DFT results

Q: What does PET-OMAD-S (machine-learned potential) give for tetragonal BeLiP (#129) (uniaxial strain ∥ [001]: +1.5%, transverse dimensions constant)?
A: The strain energy is 0.967 meV atom⁻¹ and the σ (uniaxial, tension positive) is 1.621 GPa.

Task: estimate the CHGNet 0.3.0 (machine-learned potential) result for orthorhombic Ta2O5 (#65) (+4.5% shear, axes [001] and [100]).
Answer: strain energy 4.116 meV atom⁻¹ and τ 2.056 GPa

Task: estimate the r2SCAN result for rhombohedral Zn3Cd2SSe4 (#160) (biaxially strained by -1.5% in the (11-20) plane).
Answer: strain energy 3.611 meV atom⁻¹ and mean in-plane stress σ∥ (positive = tensile) -1.582 GPa

Task: estimate the HSE06 result for GeSi9C2 (Pmm2) (+2.4% uniaxial strain along [100], other dimensions held).
Answer: strain energy 6.833 meV atom⁻¹ and σ (uniaxial, tension positive) 5.389 GPa

Task: estimate the PBEsol result for Cs2KNaOI2 (Immm) (+1.2% biaxial strain in the (001) plane).
Answer: strain energy 1.329 meV atom⁻¹ and mean in-plane stress σ∥ (positive = tensile) 0.470 GPa

Q: What does PET-OMat-S (machine-learned potential) give for V2Ni (Fmmm) (+1% biaxial strain in the (010) plane)?
A: The strain energy is 2.117 meV atom⁻¹ and the mean in-plane stress σ∥ (positive = tensile) is 2.606 GPa.

Task: estimate the PBEsol result for w-BN (+2.25% shear, axes [1-100] and [11-20]).
Answer: strain energy 3.755 meV atom⁻¹ and τ 9.099 GPa

Q: What does r2SCAN give for tetragonal InK3Br4 (#139) (biaxially strained by +3.6% in the (001) plane, cell otherwise fixed)?
A: The strain energy is 11.20 meV atom⁻¹ and the mean in-plane stress σ∥ (positive = tensile) is 1.229 GPa.

Q: What does PET-MAD-S 1.6 (machine-learned potential) give for tetragonal GaK4Br5 (#79) (biaxially strained by +1% in the (001) plane)?
A: The strain energy is 0.816 meV atom⁻¹ and the mean in-plane stress σ∥ (positive = tensile) is 0.355 GPa.

Task: estimate the CHGNet 0.3.0 (machine-learned potential) result for InTe-II (under uniaxial strain of -1% in the [111] direction).
Answer: strain energy 0.002 meV atom⁻¹ and σ (uniaxial, tension positive) -0.002 GPa

Q: What does r2SCAN+rVV10 give for tetragonal AlSr2O3H (#107) (biaxially strained by +3% in the (110) plane, cell otherwise fixed)?
A: The strain energy is 17.50 meV atom⁻¹ and the mean in-plane stress σ∥ (positive = tensile) is 6.708 GPa.

Q: What does PBEsol give for chalcopyrite GaAgS2 (under uniaxial strain of +1.2% in the [110] direction)?
A: The strain energy is 0.646 meV atom⁻¹ and the σ (uniaxial, tension positive) is 0.823 GPa.

Q: What does mBEEF give for hexagonal La2O3 (under uniaxial strain of -0.75% in the [1-100] direction)?
A: The strain energy is 0.109 meV atom⁻¹ and the σ (uniaxial, tension positive) is -0.328 GPa.

Task: estimate the r2SCAN result for orthorhombic InScN2 (#59) (under uniaxial strain of -2% in the [001] direction).
Answer: strain energy 5.046 meV atom⁻¹ and σ (uniaxial, tension positive) -6.558 GPa

Q: What does PBEsol give for tetragonal Cs2SeI4 (#139) (biaxially strained by +3% in the (001) plane)?
A: The strain energy is 2.957 meV atom⁻¹ and the mean in-plane stress σ∥ (positive = tensile) is 0.297 GPa.

Q: What does SevenNet-l3i5 (machine-learned potential) give for monoclinic Cu2RbCs3P2 (#6) (biaxially strained by -3.6% in the (100) plane, cell otherwise fixed) (remark: doubtful: it relaxed to a cell whose proportions differ from the given one's by over 8%)?
A: The strain energy is 11.21 meV atom⁻¹ and the mean in-plane stress σ∥ (positive = tensile) is -1.712 GPa.